* short-circuited metal-ferroelectric-metal capacitor of P4mm PbTiO3(001) with RuO2-terminated SrRuO3(001) as the metal, 25 cation planes thick, ending in PbO, cubic perovskite SrRuO3 strained to fit the film, abrupt single-domain model, planes counted from the interface that the polarization points away from: r2SCAN+rVV10 (remark: not checked against measurements) out-of-plane polar displacement of cations relative to anions in cation layer 19 0.37 angstrom, out-of-plane polar displacement of cations relative to anions in cation layer 20 0.28 angstrom, out-of-plane polar displacement of cations relative to anions in cation layer 21 0.37 angstrom, out-of-plane polar displacement of cations relative to anions in cation layer 22 0.28 angstrom, out-of-plane polar displacement of cations relative to anions in cation layer 23 0.36 angstrom, out-of-plane polar displacement of cations relative to anions in cation layer 24 0.27 angstrom
* gaseous Mn(MeCp)(CO)3⁻, doublet, anion of: tricarbonyl(methylcyclopentadienyl)manganese: ωB97X-D3(BJ) (remark: a structure keeps a stray imaginary mode; the ion is at best metastable) maximum Hirshfeld spin on an individual carbonyl ligand 0.09
* gas-phase ligand exchange Al(CH3CH(CH3)O)(CH3)2 + Si2H6 → AlH(CH3)2 + CH3CH(CH3)OSiH2SiH3: ωB97X-D3(BJ) interatomic distance R(Al-H) of the newly created bond in the first product 1.59 angstrom, Mayer's bond order for the new aluminum-hydrogen bond in the first-listed product 0.94, Hirshfeld partial charge on the Al atom of the first product 0.55 e, interatomic distance R(Si-O) of the newly created bond in the second product 1.65 angstrom, BO_Mayer(Si–O) of the new bond in product 2 1.14, reaction-site Si charge in product 2 (Hirshfeld partitioning) 0.29 e
* the gas-phase dissociation InH3(CO) → InH3 + CO: r2SCAN-D4//ωB97X-D3(BJ) (remark: not checked against measurements) bond dissociation energy (BDE) at 0 K 0.28 eV
* AuTl2 (I4/mcm, No. 140), at the r2SCAN equilibrium geometry: HSE06 average Fermi velocity 10.8 ×10⁵ m/s
* 3.0×10²¹ cm⁻³ N-doped SiC (polytype 4H, P63mc, Si-site dopant fraction 6.25%), periodic array of neutral dopants, site beside 4 C (quasi-cubic), at the undoped r2SCAN lattice, site symmetry m: r²SCAN (remark: not checked against measurements; another form is close in energy, and other methods may prefer it) mean nearest-neighbour distance of nitrogen 1.823 angstrom, shortest N nearest-neighbor distance 1.570 angstrom, longest first-neighbour distance around the nitrogen atom 2.550 angstrom, N off-center displacement 0.30 angstrom, magnetic moment per dopant atom 1 Bohr magnetons, mean undoped-host bond length at the substitution site 1.885 angstrom
* Si-Si bond cleavage in SiH2(SiH3)-SiH3 (a cluster model of silicon) by NH3 in aqueous solution, 3 additional explicit water molecules, 1 M etchant, direct pathway without adduct formation: LC-ωPBE-D3(BJ)/SMD//B3LYP-D4 (remark: this method missed its lab check) G(reactant complex) − G(separated reactants) at 25 °C 30.8 kJ/mol, Gibbs free energy of the first transition state (Si-N bond formation and Si-Si bond cleavage) relative to the separated reactants at 25 °C 155.8 kJ/mol, Gibbs energy with respect to the infinitely separated reactants of the intermediate with the bond cleaved and a new group attached to the centre at 25 °C 151.5 kJ/mol, Gibbs free energy of TS2 (2 H transfers) relative to the separated reactants at 25 °C 157.4 kJ/mol, ΔGPC relative to isolated reactants (T = 25 °C) -17.3 kJ/mol
* Co (Fm-3m, No. 225), N at an interstitial site (N_i), FM, at 1 bar N2, compound formation neglected: r2SCAN on rescaled RPBE geometries (remark: the same calculation in RPBE missed its lab check on heats of solution; this functional tends to overestimate metals' moments) log₁₀ ceq (dissolved N atoms per host atom, T = 100 °C) -19.6, log₁₀ ceq (dissolved N atoms per host atom, T = 400 °C) -12.9, log₁₀ ceq (dissolved N atoms per host atom, T = 800 °C) -9.7
* baddeleyite (ZrO2), F atom occupying an O lattice site (FO), O site with CN = 3, q = +1, defect conc. 1E20/cm3, excl. free-carrier scattering, a axis shortest and c longest: HSE06 (partly with r2SCAN force constants) + T-matrix and Boltzmann transport (remark: the same calculation in r2SCAN missed its lab check on dopants that give free carriers; the defect's scattering is probably a little low; the host's anharmonic force constants fit less well than usual) a-axis phonon thermal conductivity at 300 K 10.5 W m⁻¹ K⁻¹, κph (∥ b, T = 300 K) 12.6 W m⁻¹ K⁻¹, lattice thermal conductivity perpendicular to the ab plane at 300 K 9.24 W m⁻¹ K⁻¹
* AlN, Ga atom occupying an Al lattice site (GaAl): DD-RSH-CAM nearest-neighbor Ga-N distance (charge state 0) 1.94 angstrom, displacement of Ga from the lattice site in charge state 0 0.00 angstrom
* vitreous Si2N2O, reaction Si-N + H2O → Si-OH + H-N of one molecule with one Si-N bond, for cleavage of one 1.88 Å bond selected for a low transition-state energy, where the attacked Si has 4 N neighbors and the departing N has 3 Si neighbors, with angles of 89° and 156° to the bond at that N: PBE0-D3(BJ) on r2SCAN+rVV10 geometries (remark: barely checked against measurements; a learned potential made the glass; other bonds change too; probably about 0.2 eV too low, to judge by coupled cluster on molecules) transition-state energy relative to the gas-phase molecule and pristine glass 0.02 eV, ETS − E(lowest state of the molecule beside the bond) 0.10 eV
* Al (Fm-3m, No. 225), cleavage fracture on a (111) plane decorated with Li_Al substitutional defects, Li areal density 3.63 nm⁻², i.e. 1 per 4 in-plane primitive cells, uncharged cell, interlayer spacing 2.30 Å at the cut: r²SCAN cleavage stress σ at an opening of 2.2 Å (unrelaxed) 2.27 GPa
* amorphous In-Ga oxide (In:Ga = 3:1), O atom (bonded to 2 In and 1 Ga; to 3 In and 1 Ga without the defect; 3.71 Å from the defect) at interstitial H (charge -1; as a hydroxyl; nearest metals In at 2.5 Å, In at 2.7 Å, In at 2.7 Å, In at 2.7 Å and In at 2.8 Å): HSE06 on r2SCAN geometries (remark: such values missed their lab check; a learned potential made the glass; it may ionize in a larger cell; metals trap two of the electrons, and in HSE06 such forms are almost never as stable as charge +1) oxygen-17 quadrupolar coupling C_Q 3.37 MHz
* vitreous Si4O5N2, reaction Si-O + H2O → Si-OH + H-O of one molecule with one Si-O bond, scission of one 1.65 Å bond chosen for its low-lying transition state, with 2 O and 2 N around the attacked silicon and 2 Si subtending 91° at the leaving oxygen: PBE0-D3(BJ) on r2SCAN+rVV10 geometries (remark: the same calculation in r2SCAN+rVV10 missed its lab check on reaction energies; a learned potential made the glass) E(product) − E(empty glass) − E(free molecule) -1.16 eV
* gas-phase reaction [AlH2(vinyl)]2 → 2 AlH2(vinyl): CCSD(T)//PBE0-D3(BJ) (remark: not checked against measurements) dissociation enthalpy at 298 K 133.6 kJ/mol
* *HCOOH → *HCOO + *H over Mo(321): RPBE//rev-vdW-DF2 (remark: not checked against measurements) reaction energy relative to isolated adsorbed species, without coadsorbate interactions -1.48 eV
* SiHCl3 on β-Si3N4(0001) with surface coverages of 6.0 OH/nm² and 6.0 NH/nm², molecular adsorption, coverage 0.67 nm⁻²: RPBE-D3//r2SCAN+rVV10 (remark: not checked against measurements; the surface is metastable, as it has a lower form) ΔE_ads (negative means binding) -0.42 eV
* amorphous-phase Ga2O3, O atom (bonded to 3 Ga at 1.86 to 2.00 Å), pristine structure from quench run 4: HSE06 on r2SCAN geometries (remark: such values missed their lab check; a learned potential made the glass) oxygen-17 quadrupolar coupling C_Q 5.39 MHz
* LaRhGe3 (I4mm), r2SCAN structure: GGA-PBEsol (ρ₀λ)_a, constant mean free path 19.9 ×10⁻¹⁶ Ω m², (ρ₀λ)_c, constant mean free path 18.4 ×10⁻¹⁶ Ω m², ρλ product (constant mean free path, from the direction-averaged conductivity) 19.4 ×10⁻¹⁶ Ω m²
* Al at the (20-21)[1-210] symmetric tilt grain boundary in hcp Ru, one solute atom per 0.72 nm²: r²SCAN (remark: not checked against measurements; the host has moments that may be an artifact) free surface segregation energy E_seg (bulk Ru substitutional reference, most stable site on either fracture surface, exothermic negative) -1.21 eV
* gas-phase reaction AlH3(NMe3) → AlH3 + NMe3: ωB97M-V//PBE0-D3(BJ) (remark: this method missed its lab check) bond-breaking enthalpy at 298 K 136.2 kJ/mol, ΔGr at 298 K and 1 bar 91 kJ/mol, ΔGr at 500 K and 1 bar 61 kJ/mol, ΔGr at 700 K and 1 bar 32 kJ/mol
* gaseous RuO2F⁻, singlet, anion of: fluorodioxoruthenium: PBE0-D3(BJ)//ωB97X-D3(BJ) electronic energy difference (triplet minus singlet) 0.13 eV
* the aqueous cleavage of the Si-N bond of Si(NH2)3-N(CH3)2 (a cluster model of SiCN) by H3PO4, 3 further explicit waters, etchant at 1 mol/L, an alternative to the lowest path found, associative path: LC-ωPBE-D3(BJ)/SMD//B3LYP-D4 (remark: this method missed its lab check; ωB97M-V's Si-N barriers are far below those from measured etch rates) effective activation Gibbs energy at 25 °C (maximum rise above the lowest preceding minimum, reactants included) 47.8 kJ/mol
* otherwise Cl-terminated Si(001)-(2×1), reaction Ge2H6(g) → GeH3* + GeH3* (dissociative adsorption) at the two atoms of one dimer (bare Si and bare Si), lateral cell area of 2.36 nm²: RPBE//r2SCAN+rVV10 (remark: r2SCAN+rVV10 missed its lab check on barriers; a lower path may exist) activation barrier relative to the adsorbed state 1.20 eV, transition state energy with respect to the isolated reactants 1.13 eV, activation energy of the reverse reaction 2.62 eV
* polar orthorhombic (Pca21) HfO2 with La on 6.25% of the cation sites and compensating vacancies on 1.56% of the O sites, (111) film at +2% biaxial strain, one quasi-random Hf30La2O63 cell, single domain, axis 1 the long one and 3 along the polarization as counted from fluorite: r²SCAN (remark: not checked against measurements) C11 213 GPa, C22 345 GPa, C33 350 GPa, C23 101 GPa, C13 47 GPa, C12 71 GPa
* amorphous multicomponent oxide with In, Ga and Zn cations in a mole ratio of 3:1:2, O atom (bonded to 3 In and 1 Zn at 2.00 to 2.24 Å), pristine structure from quench run 4: LAK on r2SCAN geometries (remark: such values missed their lab check; a learned potential made the glass; the sign means little, as η is near 1) oxygen-17 quadrupolar coupling C_Q -2.47 MHz
* gaseous Fe(PF3)3⁻, quartet, anion of: tris(trifluorophosphine)iron: ωB97X-D3(BJ) (remark: a ground state's spin is unsure) q_Hirshfeld(Fe) -0.35 e, Hirshfeld charge on each trifluorophosphine ligand -0.22 e, Hirshfeld spin population on the Fe atom 2.63, Hirshfeld spin population on each trifluorophosphine ligand 0.12
* non-crystalline Ga-Zn oxide of metal composition Ga:Zn = 5:1, O atom (neighbours Ga at 1.87 Å (which has 4 O), Ga at 1.88 Å (3 O), Zn at 2.08 Å (4 O), Zn at 2.23 Å (5 O); 3.48 Å from the defect) at an O vacancy holding one H (charge 0; as H on metal; the missing O was bonded to 3 Ga; nearest metals Ga at 1.7 Å, Ga at 2.2 Å, Ga at 2.4 Å, Ga at 3.1 Å and Zn at 3.5 Å): HSE06 on r2SCAN geometries (remark: not checked against measurements; a learned potential made the glass; this form is never the stable one in HSE06) isotropic hyperfine interaction constant of the ¹⁷O nucleus -101 MHz, ¹⁷O HFC tensor principal value of least magnitude -89.0 MHz, intermediate-magnitude principal component of the oxygen-17 hyperfine interaction -89.0 MHz, ¹⁷O hyperfine principal value (largest in magnitude) -123 MHz
* gaseous Ru(CO)3, name: tricarbonylruthenium: ωB97M-V//ωB97X-D3(BJ) E(cation, optimized) − E(cation, neutral geometry) -0.78 eV, E(anion, optimized) − E(anion, neutral geometry) -0.21 eV
* Ba3Cd2As4 (C2/m, No. 12), r2SCAN-relaxed structure, b < c < a: r2SCAN+SOC (remark: without dispersion, so weakly bound layers or chains may lie too far apart; its Fermi surface is small, so slight doping could change this greatly; it has a gap, or nearly one, in some functional, so may be no metal) average Fermi velocity 2.70 ×10⁵ m/s
* gas-phase reaction Ir(Me-amd)3 + H2O → Ir(OH)(Me-amd)2 + HMe-amd, Me-amd: N,N'-dimethylacetamidinato: ωB97M(2)//PBE0-D3(BJ) (remark: not checked against measurements; the saddle lies below the separated products; the barrier from the reactants' complex may be much higher) ΔH^‡ at 298 K for one step, referenced to isolated reactants 57.2 kJ/mol
* adsorbate-free Si(001)-(2×1), reaction SiH3CH3(g) → SiH2CH3* + H* (dissociative adsorption; SiH2CH3 goes to the Sn atom and H to the Si atom) at the two atoms of one dimer (bare Si and bare Sn), lateral cell area of 2.36 nm²: RPBE//r2SCAN+rVV10 (remark: not checked against measurements) adsorption energy before reaction (negative if bound) -0.08 eV, reaction energy at the most stable site found, from separated reactants to product -0.99 eV